Simulation summary

Q: What does DFT-PBEsol give for orthorhombic Si3GeC4 [Amm2, no. 38]?
A: The volume per atom is 11.2 A^3/atom.